DFT results

Calculations on an inhibitor layer of butanal (bound by butanal → C4H8O*) on Cu2O(100) with 5.6 bridging OH per nm² (a model of copper's native oxide) (1.43 nm² cell) with r2SCAN+rVV10 (remark: this method missed its lab check on layers' densities and losses; sensitive to the site; this layer may not form) yield a ΔE per molecule added, θ = 4.2 → 4.9 nm⁻² of -0.51 eV and a ΔE per molecule added, θ = 4.9 → 5.6 nm⁻² of 0.12 eV.
With ωB97M-V//r2SCAN+rVV10, we obtain for an inhibitor layer of imidazole (bound by imidazole → imidazole*) on a-Al2O3 slab with 7.2 surface OH per nm² (1.11 nm² supercell) (remark: r2SCAN+rVV10 missed its lab check on layers' densities and losses; one more molecule would fit; one patch of a glass that a learned potential made; the slab has a lower form) a ΔE per molecule added, θ = 0.9 → 1.8 nm⁻² of -1.15 eV and a ΔE per molecule added, θ = 1.8 → 2.7 nm⁻² of -0.64 eV.
With optB88-vdW//r2SCAN+rVV10, we obtain for an inhibitor layer of (dimethylamino)trimethylsilane (bound by SiMe3(NMe2) → SiC3H9* + C2H6N*) on Ru(0001), with a quarter layer of O in hcp hollows (2×2) (1.76 nm² cell) (remark: r2SCAN+rVV10 missed its lab check on layers' densities and losses) a ΔE per molecule added, θ = 0 → 0.6 nm⁻² of -2.05 eV, a ΔE per molecule added, θ = 0.6 → 1.1 nm⁻² of -1.98 eV and a ΔE per molecule added, θ = 1.1 → 1.7 nm⁻² of -1.07 eV.
With rev-vdW-DF2, we obtain for an ordered monolayer of the phosphonic acid C11H25O3P (R-PO(OH)2 → RPO3H* + ½ H2, R = undecyl) on bare Mo(110) (remark: not checked against measurements; a small difference, which magnifies errors) a ΔE_rxn per additional molecule for a coverage change from 3.58 to 4.09 nm⁻² (exothermic if negative) of -4.6 eV and a ΔE_rxn per additional molecule for a coverage change from 4.09 to 4.77 nm⁻² (exothermic if negative) of -4.4 eV.
With RPBE//r2SCAN+rVV10, we obtain for an inhibitor layer of 1,2,4-triazole (bound by triazole → C2H2N3* + ½ H2) on clean (111) facet of Cu (1.48 nm² supercell) (remark: r2SCAN+rVV10 missed its lab check on layers' densities and losses) a ΔE per molecule added, θ = 4 → 4.7 nm⁻² of 0.51 eV, a ΔE per molecule added, θ = 4.7 → 5.4 nm⁻² of 1.81 eV and a ΔE per molecule added, θ = 5.4 → 6.1 nm⁻² of 2.52 eV.
With ωB97M-V//r2SCAN+rVV10, we obtain for an inhibitor layer of pyridine (bound by pyridine → pyridine*) on hydroxylated m-ZrO2(-111), bridging OH coverage 4.5 nm⁻² (1.33 nm² supercell) (remark: r2SCAN+rVV10 missed its lab check on layers' densities and losses; this layer may not form) a ΔE per molecule added, θ = 0 → 0.8 nm⁻² of -1.26 eV, a ΔE per molecule added, θ = 0.8 → 1.5 nm⁻² of -1.28 eV, a ΔE per molecule added, θ = 1.5 → 2.3 nm⁻² of -1.32 eV, a ΔE per molecule added, θ = 2.3 → 3 nm⁻² of -1.29 eV, a ΔE per molecule added, θ = 3 → 3.8 nm⁻² of -1.18 eV and a ΔE per molecule added, θ = 3.8 → 4.5 nm⁻² of -0.76 eV.
Calculations on an inhibitor layer of ethanol (bound by EtOH + OH* → C2H5O* + H2O) on a-SiO2 slab with 4.1 surface OH per nm² (1.45 nm² supercell) with HSE06-D3(BJ)//r2SCAN+rVV10 (remark: r2SCAN+rVV10 missed its lab check on layers' densities and losses; one patch of a glass that a learned potential made; the slab has a lower form; this layer may not form) yield a ΔE per molecule added, θ = 0 → 0.7 nm⁻² of -0.23 eV, a ΔE per molecule added, θ = 0.7 → 1.4 nm⁻² of -0.19 eV, a ΔE per molecule added, θ = 1.4 → 2.1 nm⁻² of -0.14 eV, a ΔE per molecule added, θ = 2.1 → 2.8 nm⁻² of -0.04 eV, a ΔE per molecule added, θ = 2.8 → 3.4 nm⁻² of 0.00 eV and a ΔE per molecule added, θ = 3.4 → 4.1 nm⁻² of 0.39 eV.
Calculations on an inhibitor layer of aniline (bound by aniline → C6H6N* + ½ H2) on bare NiAl(110) (0.92 nm² cell) with r2SCAN+rVV10 (remark: this method missed its lab check on layers' densities and losses) yield a ΔE per molecule added, θ = 0 → 1.1 nm⁻² of -0.54 eV, a ΔE per molecule added, θ = 1.1 → 2.2 nm⁻² of -0.74 eV, a ΔE per molecule added, θ = 2.2 → 3.2 nm⁻² of -0.64 eV, a ΔE per molecule added, θ = 3.2 → 4.3 nm⁻² of -0.55 eV and a ΔE per molecule added, θ = 4.3 → 5.4 nm⁻² of 0.71 eV.
Calculations on an inhibitor layer of tris(dimethylamino)(methyl)silane (bound by SiMe(NMe2)3 → SiC5H15N2* + C2H6N*) on bare W(110) (1.48 nm² cell) with r2SCAN+rVV10 (remark: this method missed its lab check on layers' densities and losses) yield a ΔE per molecule added, θ = 0 → 0.7 nm⁻² of -3.89 eV, a ΔE per molecule added, θ = 0.7 → 1.3 nm⁻² of -2.68 eV and a ΔE per molecule added, θ = 1.3 → 2 nm⁻² of 3.83 eV.
With HSE06-D3(BJ)//r2SCAN+rVV10, we obtain for an inhibitor layer of butanethiol (bound by BuSH + OH* → C4H9S* + H2O) on amorphous TiO2 with 4.1 OH per nm² (1.46 nm² cell) (remark: r2SCAN+rVV10 missed its lab check on layers' densities and losses; one patch of a glass that a learned potential made) a ΔE per molecule added, θ = 0 → 0.7 nm⁻² of -0.40 eV, a ΔE per molecule added, θ = 0.7 → 1.4 nm⁻² of -0.09 eV and a ΔE per molecule added, θ = 1.4 → 2 nm⁻² of -0.16 eV.
Calculations on an inhibitor layer of butanethiol (bound by BuSH + OH* → C4H9S* + H2O) on amorphous InGaZnO4 with 6.9 OH per nm² (1.16 nm² cell) with rev-vdW-DF2//r2SCAN+rVV10 (remark: r2SCAN+rVV10 missed its lab check on layers' densities and losses; one patch of a glass that a learned potential made; the slab has a lower form) yield a ΔE per molecule added, θ = 5.2 → 6 nm⁻² of 0.26 eV.
With RPBE//r2SCAN+rVV10, we obtain for an inhibitor layer of benzotriazole (bound by benzotriazole → C6H4N3* + ½ H2) on bare TiN(100) (1.78 nm² cell) (remark: r2SCAN+rVV10 missed its lab check on layers' densities and losses; its electronic state is in doubt) a ΔE per molecule added, θ = 3.4 → 3.9 nm⁻² of 0.14 eV, a ΔE per molecule added, θ = 3.9 → 4.5 nm⁻² of 1.11 eV, a ΔE per molecule added, θ = 4.5 → 5 nm⁻² of 2.96 eV and a ΔE per molecule added, θ = 5 → 5.6 nm⁻² of 4.80 eV.
Calculations on an ordered monolayer of the alcohol C18H38O (R-OH → RO* + H*, R = octadecyl, H* on a surface anion) on clean (001) surface of monoclinic HfO2 with rev-vdW-DF2 (remark: not checked against measurements; a small difference, which magnifies errors) yield a ΔE_rxn per additional molecule for a coverage change from 2.53 to 3.79 nm⁻² (exothermic if negative) of -3.5 eV.
With HSE06-D3(BJ)//r2SCAN+rVV10, we obtain for an inhibitor layer of ethanol (bound by EtOH → C2H5O* + H*, opening a bond of the surface) on a-Si3N4 with 4.3 NH2/nm² and 4.3 NH/nm² (1.16 nm² supercell) (remark: r2SCAN+rVV10 missed its lab check on layers' densities and losses; one patch of a glass that a learned potential made; sensitive to the site; the slab has a lower form; this layer may not form) a ΔE per molecule added, θ = 0 → 0.9 nm⁻² of -1.90 eV.
Calculations on an inhibitor layer of aniline (bound by aniline → aniline*) on bare Ir(111) (1.59 nm² cell) with RPBE//r2SCAN+rVV10 (remark: r2SCAN+rVV10 missed its lab check on layers' densities and losses; one more molecule would fit) yield a ΔE per molecule added, θ = 0.6 → 1.3 nm⁻² of 0.24 eV and a ΔE per molecule added, θ = 1.3 → 1.9 nm⁻² of 1.09 eV.
Calculations on an inhibitor layer of acetylacetone (enol) (bound by Hacac → C5H7O2* + H*) on amorphous WO3 with 4.1 OH per nm² (a model of tungsten's native oxide) (1.46 nm² cell) with rev-vdW-DF2//r2SCAN+rVV10 (remark: r2SCAN+rVV10 missed its lab check on layers' densities and losses; one more molecule would fit; one patch of a glass that a learned potential made; this layer may not form) yield a ΔE per molecule added, θ = 0 → 0.7 nm⁻² of -1.09 eV and a ΔE per molecule added, θ = 0.7 → 1.4 nm⁻² of -0.02 eV.
Calculations on an inhibitor layer of butylphosphonic acid (bound by BuPO3H2 + H* → PC4H10O3* + H2) on Si(100)-(2×1) with two H per dimer, one on each dimer atom (1.18 nm² supercell) with optB88-vdW//r2SCAN+rVV10 (remark: r2SCAN+rVV10 missed its lab check on layers' densities and losses; this layer may not form) yield a ΔE per molecule added, θ = 5.1 → 5.9 nm⁻² of 1.02 eV.
Calculations on an ordered monolayer of the thiol C11H24S (R-SH → RS* + ½ H2, R = undecyl) on clean Co(0001) single-crystal surface with r2SCAN+rVV10 on rev-vdW-DF2 geometries (remark: not checked against measurements; a small difference, which magnifies errors) yield a ΔE_rxn per additional molecule for a coverage change from 3.81 to 4.76 nm⁻² (exothermic if negative) of -2.6 eV and a ΔE_rxn per additional molecule for a coverage change from 4.76 to 5.44 nm⁻² (exothermic if negative) of -3.0 eV.
Calculations on an inhibitor layer of butanethiol (bound by BuSH → C4H9S* + H*) on bare NiSi(010) surface, indexed in Pnma with b as the shortest axis (1.13 nm² supercell) with RPBE//r2SCAN+rVV10 (remark: r2SCAN+rVV10 missed its lab check on layers' densities and losses; the slab has a lower form) yield a ΔE per molecule added, θ = 0 → 0.9 nm⁻² of -1.03 eV, a ΔE per molecule added, θ = 0.9 → 1.8 nm⁻² of -0.98 eV, a ΔE per molecule added, θ = 1.8 → 2.7 nm⁻² of 0.09 eV, a ΔE per molecule added, θ = 2.7 → 3.5 nm⁻² of -0.12 eV, a ΔE per molecule added, θ = 3.5 → 4.4 nm⁻² of 0.19 eV and a ΔE per molecule added, θ = 4.4 → 5.3 nm⁻² of 1.37 eV.
Calculations on an inhibitor layer of (dimethylamino)trimethylsilane (bound by SiMe3(NMe2) + H* → SiC3H9* + C2H7N) on model Ru native oxide: disordered RuO2 overlayer on Ru(0001), 3.8 OH per nm² (1.57 nm² supercell) with rev-vdW-DF2//r2SCAN+rVV10 (remark: r2SCAN+rVV10 missed its lab check on layers' densities and losses; its electronic state is in doubt; one patch of a glass that a learned potential made) yield a ΔE per molecule added, θ = 0 → 0.6 nm⁻² of -0.94 eV, a ΔE per molecule added, θ = 0.6 → 1.3 nm⁻² of -0.96 eV, a ΔE per molecule added, θ = 1.3 → 1.9 nm⁻² of -0.88 eV, a ΔE per molecule added, θ = 1.9 → 2.5 nm⁻² of -0.46 eV and a ΔE per molecule added, θ = 2.5 → 3.2 nm⁻² of 0.93 eV.
Calculations on an inhibitor layer of aniline (bound by aniline → C6H6N* + ½ H2) on bare WC(0001), ending in W (0.88 nm² supercell) with r2SCAN+rVV10 (remark: this method missed its lab check on layers' densities and losses; another form of the layer is likelier) yield a ΔE per molecule added, θ = 0 → 1.1 nm⁻² of -2.32 eV, a ΔE per molecule added, θ = 1.1 → 2.3 nm⁻² of -1.72 eV, a ΔE per molecule added, θ = 2.3 → 3.4 nm⁻² of -0.62 eV and a ΔE per molecule added, θ = 3.4 → 4.6 nm⁻² of 0.74 eV.